DFT results

AlGaIn4N3As3 (space group Cm), at 10 GPa
functional: optB88-vdW
mean density of states in a window of roughly ±0.4 eV centred on EF: 0.155 states/eV per atom

Zn4Rh8CdMgSi2 (space group I4/mmm)
functional: HISS
mean density of states in a window of roughly ±0.4 eV centred on EF: 0.228 states/eV per atom